Simulation summary

BEEF-vdW predicts that InZn$_{2}$SrGe in I4mm, tetragonal (in the unit cell of SrMg$_{2}$InGe) has a computed band gap of 0.00 eV.